First-principles data

crystal, case, functional, remark, result
(110) facet of CuCl, "reaction Cu* + Cl* + 2 PMe3(g) → Cu vacancy + CuCl(PMe3)2(g) at a top Cu atom (originally bonded to 3 Cl), cell area 1.60 nm²", r²SCAN+rVV10, "not checked against measurements; the whole slab distorted, so it may not be the real surface", overall reaction energy per atom removed -0.57 eV
"slab model of the orthorhombic Pca21 ZrO2 (101) surface (free-standing, 4 cation layers)", "P along c, adsorption of 1 OH⁻ on the P+ surface and 1 H⁺ on the P− surface per 37 Å²", HSE06 on r²SCAN+rVV10 geometries, not checked against measurements; the bare film is only metastable; sensitive to the arrangement of H, "change in ionisation energy from the bare film (from the bulk band edge, mean of both faces) 0.12 eV"
"dried amorphous SiO2 surface with strained, exposed Si and a free OH density of 1.4 nm⁻²", "N atom (bonded to 2 C and Zr, and to Si of the surface; one of 2 alike) of intact adsorbed Zr(NMe2)4, surface coverage 0.69 nm⁻²", r²SCAN+rVV10, "one small patch, and a learned potential made the glass; the surface is metastable, as it has a lower form", bond length N-C 1.48 Å; bond length N-Zr 2.41 Å; bond length N-Si (to the surface) 1.87 Å; height above the adsorbate-free surface's top heavy atom 0.7 Å
c-Si, "defect pair of substitutional indium and substitutional indium, spin state with total moment 0 μB for defect charge 0 and 1 μB for defect charge -1", DFT-r2SCAN, -, mass-weighted displacement ΔQ between the charge states (0/-1) 1.82 amu^½ Å; largest displacement of an atom between the charge states (0/-1) 0.10 Å